Calculated properties

* ordered ZnSe0.5Te0.5 [Pmmn, #59]: PET-OMAD-S (machine-learned potential) (remark: without LO-TO splitting) ω_max(Γ) 162 1/cm
* Mg2ScAg [F-43m, #216]: HSE06 hybrid DFT (remark: without LO-TO splitting) ω_max(Γ) 271 1/cm
* InGaZnO4 [R3m, #160], uniaxial [0001] strain of +1%: r2SCAN meta-GGA energy difference ΔE with respect to the unstrained lattice 0.694 meV atom⁻¹, tension-positive uniaxial stress 1.923 GPa
* RbMgSb [P4/nmm]: r2SCAN meta-GGA V/N 34.2 Å^3/atom